Calculations on an O atom (of a hydroxyl; neighbours In at 2.17 Å (which has 5 O), In at 2.19 Å (6 O); H at 0.991 Å; 0.99 Å from the defect) at interstitial H (charge +1; as a hydroxyl; nearest metals In at 2.4 Å, In at 2.7 Å, In at 2.8 Å, In at 2.9 Å and In at 3.3 Å) in non-crystalline In-Zn oxide of metal composition In:Zn = 2:1 (broadening of 1 eV, energy axis shifted so the ZnO peak matches experiment) with LAK with a full core hole on r2SCAN geometries (remark: not checked against measurements; a learned potential made the glass) yield an oxygen K-edge photoabsorption cross section at peak 1 of 2 of 1.03 Mb and an oxygen K-edge photoabsorption cross section at peak 2 of 2 of 1.05 Mb.

With r2SCAN with a full core hole, we obtain for an O atom (neighbours Ga at 1.87 Å (which has 4 O), In at 2.18 Å (5 O), In at 2.26 Å (3 O), In at 2.34 Å (6 O); 2.45 Å from the defect) at an O vacancy (charge 0; the missing O was bonded to 2 In and 1 Ga; nearest metals In at 1.4 Å, Ga at 1.8 Å, In at 2.9 Å, In at 3.3 Å and Zn at 3.5 Å) in amorphous oxide with a metal composition of In:Ga:Zn = 3:1:1 (broadening of 1 eV, energy axis shifted so the ZnO peak matches experiment) (remark: not checked against measurements; a learned potential made the glass; includes a lasting rearrangement of the glass) an oxygen K-edge photoabsorption cross section at peak 1 of 5 of 1.06 Mb, an oxygen K-edge photoabsorption cross section at peak 2 of 5 of 0.64 Mb, a maximum cross-section of the 3rd of 5 peaks in the O K-edge absorption spectrum of 0.81 Mb, a maximum cross-section of the 4th of 5 peaks in the O K-edge absorption spectrum of 0.46 Mb and a maximum cross-section of the 5th of 5 peaks in the O K-edge absorption spectrum of 0.44 Mb.